half-Heusler TiPtGe (F-43m, no. 216) / r2SCAN+rVV10 / shear modulus 68 GPa / Young's modulus 181 GPa
Y12Bi3RhSe8 (C2/m) / DFT-r2SCAN / shear modulus 42 GPa / Young's modulus 104 GPa